compound & system & functional & remark & result \\
\hline
(0001)-oriented β-Si₃N₄ with surface concentrations of 6.0 × 10¹⁴ NH₂/cm² and 6.0 × 10¹⁴ NH/cm² & surface N atom (bonded to 2 Si, and to Hf of the adsorbate; 1.5 Å below the adsorbate-free surface's top heavy atom) beside the adsorbed product of the step N-H* + N-Hf(NH2)3* → (N)2Hf(NH2)2* + NH3 (earlier: HfCl4 binds at N-H and loses Cl as HCl, then NH3 replaces the grafted group's Cl with NH2, releasing HCl (three times)), adsorption density 0.67 nm⁻² & PBEsol ΔSCF on r2SCAN+rVV10 geometries & its lab check passed, but had no case like this; the product may have lower forms & N 1s core ionization energy (relative to the vacuum level of the surface with no adsorbate, calibrated using one experimental peak) 399.80 eV; N 1s chemical shift referenced to the substrate's own N 1s line -0.76 eV \\
α-cristobalite SiO2(101) with 4.9 single silanols per nm² & N atom (in Cl2H2NZr; bonded to 2 H and Zr; accepting an H bond from O) of the adsorbed product of the step O-ZrCl3* + NH3 → O-ZrCl2(NH2)* + HCl (earlier: ZrCl4 binds at O-H and loses Cl as HCl), coverage 0.61 per nm² & r2SCAN ΔSCF on r2SCAN+rVV10 geometries & its lab check passed, but had no case like this; the product may have lower forms & N 1s core ionization energy (relative to the vacuum level of the surface with no adsorbate, calibrated using one experimental peak) 403.85 eV \\